HSE06 on r2SCAN geometries run on amorphous InGaZnO4, O atom (bonded to 2 In and 2 Zn; 3.18 Å from the defect) at an O vacancy (charge +2; the missing O was bonded to 1 Ga and 3 Zn; nearest metals Zn at 2.1 Å, Zn at 2.1 Å, Ga at 2.1 Å, Zn at 2.3 Å and Ga at 3.1 Å) (remark: such values missed their lab check; a learned potential made the glass) finished: ¹⁷O NMR quadrupolar coupling parameter C_Q = -1.15 MHz
rev-vdW-DF2 run on MoH2Cp2 adsorbed on Mo(110) (remark: some starts fell apart, so it may be short-lived) finished: shortest adsorbate-surface Mo-Mo bond length = 2.92 Å, smallest bond length between C of the adsorbate and Mo of the surface = 2.22 Å, smallest bond length between H of the adsorbate and Mo of the surface = 1.91 Å, intra-adsorbate C–H bond length = 1.15 Å, longest C-C bond length in the adsorbate = 1.49 Å, length of the longest Mo-C bond within the adsorbed species = 2.48 Å
RPBE//rev-vdW-DF2 run on an adlayer of atomic O on Mo/N-terminated β-Mo2N(001), 1.08 nm² cell (remark: not checked against measurements) finished: average formation energy per adsorbed species at 14.8 per square nanometre, relative to O2 in the gas phase = -2.28 eV, average formation energy per adsorbed species at 16.7 per square nanometre, relative to O2 in the gas phase = -2.23 eV
LAK ΔSCF on r2SCAN geometries run on amorphous In-Ga mixed oxide with a molar In-to-Ga ratio of 1:2, Ga atom (neighbours O at 1.83, 1.85, 1.94 and 2.15 Å; H at 1.67 Å; nearest metal Ga at 2.90 Å; 1.64 Å from the defect) at an O vacancy holding two H (charge 0; as two H on metals; the missing O was bonded to 4 Ga; nearest metals Ga at 1.6 Å, Ga at 2.1 Å, Ga at 2.3 Å, Ga at 2.3 Å and Ga at 3.2 Å) (remark: not checked against measurements; a learned potential made the glass) finished: Ga 2p core-level shift (CLS) from the mean Ga binding energy in the pristine film = -0.21 eV
r2SCAN+rVV10 run on borophosphosilicate glass with three B and two P to 14 Si (modelled as Si28B6P4O75), reaction Si-O + H2 → Si-H + H-O of one molecule with one Si-O bond, at one 1.61 Å bond picked as typical, with the attacked Si bonded to 4 O, and the leaving O to 2 Si at an angle of 137° to the bond, in the product (remark: the glass is a bond-switching model) finished: atoms-in-molecules (AIM) charge on the Si undergoing attack = 3.13 e, partial charge (Bader) on the leaving O = -1.44 e, AIM charge on the attacking hydrogen atom from the reactant molecule = -0.66 e, net Bader charge on the transferring H = 0.64 e
PBEsol + Boltzmann transport with electron-phonon scattering run on LuAu2In [Fm-3m] (remark: the same calculation in r2SCAN missed its lab check on Hall coefficients for a constant mean free path; may not be converged; the phonons aren't converged) finished: ordinary low-field Hall coefficient RH at 295 K (negative for electrons) = 0.187 ×10⁻¹⁰ m³/C, μ_Hall (T = 295 K, e-ph scattering only) = 1.1 cm² V⁻¹ s⁻¹
transition-state theory on ωB97M-V//r2SCAN+rVV10 run on amorphous SiO2 with 4.1 OH/nm², reaction O-H* + Hf(OtBu)4 → O-Hf(OtBu)3* + tBuOH (Hf(OtBu)4 = tetrakis(tert-butoxo)hafnium) at a full inhibitor layer of (dimethylamino)trimethylsilane (bound by SiMe3(NMe2) + H* → SiC3H9* + C2H7N; 2.8 per nm²), 1.45 nm² supercell, gas pressure 10 Pa (remark: not checked against measurements; from a constrained structure, not a true saddle; one patch of a glass that a learned potential made; the slab has a lower form; with estimated vibrations) finished: Arrhenius activation energy for reaction from the adsorbed state (250 °C) = 1.82 eV, common logarithm of the forward reaction rate coefficient (per second, from the adsorbed state) at 250 °C = -8.8, log10 of the reactive uptake coefficient at 250 °C = -21.7
HSE06 + transition-state theory with r2SCAN prefactors run on an O vacancy in amorphous Ga-Zn oxide (Ga:Zn = 1:2), 156-atom sample no. 4 (remark: a learned potential made the glass; not checked against measurements) finished: effective activation energy of defect diffusion, charge state +2, 100 to 400 °C = 1.97 eV, log10 of the frequency factor D0 for diffusion in cm²/s, charge +2, 100–400 °C = 0.5
ωB97M-V//ωB97X-D3(BJ) run on the gas-phase ion-pair formation e⁻ + Mo(CO)3(PF3) → Mo(CO)2(PF3)⁻ + CO⁺ + e⁻ (remark: not checked against measurements) finished: thermodynamic threshold (T = 0 K) = 14.40 eV
PBEsol ΔSCF on HSE06 geometries run on a-Al2O3 on bixbyite-type In2O3(001), Al atom (bonded to 6 O at 1.78 to 2.26 Å; 5.7 Å into the amorphous Al2O3 from the interface) in a stack (remark: atoms' shifts narrowly missed their lab check; one small model of the interface; the frozen core made Al's shifts 12% off in test molecules) finished: aluminum 2p binding energy minus its average over the interior of the amorphous Al2O3 layer = -0.53 eV, initial-state shift ΔEB of the Al 2p level relative to its mean in the interior of the amorphous Al2O3 = -0.47 eV, final-state contribution to the Al 2p core-level shift relative to the mean line inside the amorphous Al2O3 = -0.06 eV
rev-vdW-DF2 run on Ag_Rh in Rh(100) (site depth 3.7 Å) finished: perpendicular height of silver measured from the outermost atoms of the clean surface = -3.73 Å, Δr(Ag) relative to the lattice site = 0.01 Å, minimum Ag–Rh interatomic distance = 2.74 Å, q_Bader(Ag) = 0.02 e, largest atomic displacement in the host lattice = 0.06 Å
ωB97X-D3(BJ) run on gaseous Mo(CO)(PF3)⁻, doublet, anion of: carbonyl(trifluorophosphine)molybdenum finished: stockholder (Hirshfeld) charge on Mo = -0.12 e, Hirshfeld partial charge on the carbonyl (CO) ligand = -0.45 e, Hirshfeld charge q(PF₃) = -0.43 e, Hirshfeld ρs(Mo) = 1.04, Hirshfeld ρs(CO ligand) = -0.04, Hirshfeld spin population on the trifluorophosphine ligand = 0.00
r2SCAN+rVV10 run on wurtzite GaN doped with 8.33% Sc on the cation sites, (0001)-oriented film at 0% biaxial strain, single Ga44Sc4N48 special quasirandom structure (remark: this method missed its lab check) finished: εxx^∞ (x ⊥ c) = 5.49, ε∞,∥ = 5.65
r2SCAN+rVV10 run on CO on hydroxylated hexagonal La2O3(0001) at 10.0 OH nm⁻², molecularly adsorbed at 0.83 per nm² (remark: one of several forms of this termination; the surface is metastable, as it has a lower form) finished: net QTAIM charge of the adsorbate = -0.04 e, vacuum energy level shift on adsorption = 0.17 eV
HSE run on Si (silicon), interstitial fluorine (F_{i}), q = -1 finished: F–Si distance to the 4 nearest Si neighbors = 2.33 Å, F–Si stretching force constant for the 4 nearest Si neighbors = -0.9 eV/Å², F–Si distance (5th to 10th nearest Si atoms) = 2.75 Å, F–Si stretching force constant for the 5th to 10th nearest Si atoms = 1.1 eV/Å²
HSE run on cubic diamond (carbon), substitutional mercury (Hg_{C}), total magnetic moment 1 μB for q = -1 and 0 μB for q = -2 (remark: such values missed their lab check) finished: PL FWHM (0 K, electron capture, initial charge -1) = 0.15 eV, full width at half maximum of the emission band at 0 K for hole capture at charge -2 = 0.16 eV
RPBE//rev-vdW-DF2 run on AlCl adsorbed on Al/Ir-terminated IrAl(110), supercell area of 1.02 nm² (remark: not checked against measurements) finished: E_ads per adsorbate at 1.0 nm⁻² (average, negative = bound) = -2.98 eV, E_ads per adsorbate at 2.9 nm⁻² (average, negative = bound) = -2.93 eV, E_ads per adsorbate at 3.9 nm⁻² (average, negative = bound) = -2.93 eV, E_ads per adsorbate at 4.9 nm⁻² (average, negative = bound) = -2.79 eV, E_ads per adsorbate at 5.9 nm⁻² (average, negative = bound) = -2.72 eV, E_ads per adsorbate at 6.8 nm⁻² (average, negative = bound) = -2.62 eV
DD-RSH-CAM run on α-germanium selenide, chlorine substitutional on selenium (Cl_{Se}) (remark: a charge may not be stable; this method missed its lab check) finished: (+1/-1) transition level above the valence band = 1.20 eV, (+1/-1) transition level below the conduction band = 0.09 eV
DD-RSH-CAM run on HfZrO4 (HZO) [P-1], zinc substitutional on zirconium (Zn_{Zr}), atomically ordered alloy finished: (0/-2) transition level above the valence band = 2.08 eV, (0/-2) transition level below the conduction band = 4.44 eV
r²SCAN run on m-hafnium oxide, vacancy–tin complex (V_{O}–Sn_{Hf}), at the O site with 3 Hf neighbors (average distance 2.08 Å), spin moment 0 μB in the +2 charge state and 1 μB in the +1 charge state, with the +1 charge state in a metastable structure (remark: one charge is never the lowest (negative U); the host also self-traps holes; such energies were too low in their lab check) finished: photon energy of vertical emission on hole capture at charge +1, if radiative = 1.07 eV, vertical absorption energy for exciting a valence band electron to the defect at charge +2 = 3.99 eV
r²SCAN run on the Σ9 (111)/(-1-15)[1-10] asymmetric tilt grain boundary in L12 Al3Sc finished: shortest Al-Al contact = 2.68 Å, minimum Al-Sc distance = 2.77 Å, shortest Sc-Sc contact = 3.06 Å
B2GP-PLYP-D3(BJ)//ωB97X-D3(BJ) run on gaseous WOF, name: fluorooxotungsten (remark: not checked against measurements; a ground state's spin is unsure) finished: AEA = 1.80 eV, anion vertical electron detachment energy (VEDE) = 1.93 eV
r²SCAN run on amorphous Ga-Zn mixed oxide with a molar Ga-to-Zn ratio of 1:1, O atom (bonded to 2 Ga and 2 Zn; 3.13 Å from the defect) at an O vacancy holding one H (charge +1; as H on metal; the missing O was bonded to 2 Ga and 2 Zn; nearest metals Zn at 1.8 Å, Zn at 2.0 Å, Ga at 2.5 Å, Zn at 3.0 Å and Ga at 3.0 Å) (remark: not checked against measurements; a learned potential made the glass; without the cell's charged background, about 0.2 eV higher per unit of positive charge; with the core hole its sign may differ) finished: ΔEB(O 1s, initial state) with respect to the pristine-film O average = 0.50 eV, ΔEB(O 1s, initial state) with respect to the same site in the defect-free cell = -0.10 eV
r²SCAN run on CaPd2Si2 [I4/mmm], r2SCAN-relaxed structure finished: resistivity–mean free path product for transport along a, constant-λ approximation = 10.9 ×10⁻¹⁶ Ω m², ρλ along the c axis at constant λ = 11.6 ×10⁻¹⁶ Ω m², ratio λ/⟨σ⟩ of mean free path to direction-averaged conductivity (constant λ) = 11.1 ×10⁻¹⁶ Ω m²
r2SCAN+rVV10 with HSE06 band edges run on AlSb [F-43m], La on Al's site, with the pure elements as reservoirs (remark: not checked against measurements) finished: midgap formation energy = 0.05 eV, equilibrium charge state for a mid-gap Fermi level = 0.00 e
ωB97M-V without VV10//ωB97X-D3(BJ) run on gaseous CuO2, name: copper dioxide (remark: not checked against measurements; a ground state's spin is unsure) finished: mean static electronic polarizability ⟨α⟩ = 6.73 Å^3
HSE06 on r2SCAN geometries run on amorphous Ga-Zn oxide (Ga:Zn = 5:1), metal with a share of the trapped electrons at an O vacancy holding one H (charge -1; with two electrons trapped on metals) (remark: such values missed their lab check; a learned potential made the glass; most sites are probably less stable than at charge +1) finished: mean absolute ⁷¹Ga quadrupolar coupling constant C_Q over 12 sites where that atom is Ga = 26.6 MHz, absolute ⁷¹Ga C_Q (lowest of 12 sites where that metal is Ga) = 13.3 MHz, maximum absolute ⁷¹Ga quadrupolar coupling constant C_Q among 12 sites where that atom is Ga = 38.7 MHz, 1σ site-to-site scatter of the unsigned ⁷¹Ga quadrupole coupling C_Q (e²qQ/h) for 12 sites where the atom in question is Ga = 7.2 MHz, size of the quadrupole coupling C_Q of ⁷¹Ga (mean over the 6 sites where it's bonded to 3 O) = 31.6 MHz, size of the quadrupole coupling C_Q of ⁷¹Ga (mean over the 4 sites where it's bonded to 3 O and 1 H) = 24.8 MHz
PBE0-D3(BJ)/SMD//B3LYP-D4 with no outer waters run on aqueous conversion of [Zn(C2H2N3)(H2O)5]⁺ (octahedral, singlet, ligand bound by 1 ring N) to [Zn(C2H2N3)(H2O)4]⁺ (trigonal bipyramidal, singlet, ligand bound by 1 ring N), balanced by liquid water; ligand, in any protonation state: 1,2,4-triazole (remark: not checked against measurements) finished: standard Gibbs free energy change at 25 °C = -5.8 kJ/mol
LAK on r2SCAN geometries run on amorphous In-Zn mixed oxide with a molar In-to-Zn ratio of 1:1, Zn atom (bonded to 4 O at 1.89 to 1.98 Å), defect-free, melt-quenched sample 2 (remark: such values missed their lab check; a learned potential made the glass) finished: QCC C_Q for Zn-67 = -15.7 MHz
B2GP-PLYP-D3(BJ)//ωB97X-D3(BJ) run on the gas-phase dissociative electron attachment e⁻ + tBu-dad → (CH3)3CNCH⁻ + (CH3)3CNCH, parent molecule: 1,4-di-tert-butyl-1,4-diazabutadiene (remark: not checked against measurements) finished: thermodynamic threshold (T = 0 K) = 3.27 eV
transition-state theory on HSE06-D3(BJ)//r2SCAN+rVV10 run on Ge(100)-(2×1), with one OH and one H on each dimer, and every OH on the same side of the row, reaction O-H* + GaMe3 → O-GaMe2* + CH4 (first ligand exchange), 1.28 nm² cell (remark: r2SCAN+rVV10 missed its lab check on barriers) finished: log10 of the surface reaction rate constant in s⁻¹, starting from the adsorbed state, at 400 °C = 5.9
r²SCAN run on amorphous In-Zn mixed oxide with a molar In-to-Zn ratio of 1:2, In atom (bonded to 5 O at 2.05 to 2.17 Å), defect-free, melt-quenched sample 1 (remark: such values missed their lab check, which had only other elements; a learned potential made the glass) finished: QCC C_Q for In-115 = 107 MHz, electric-field-gradient (EFG) asymmetry η = 0.88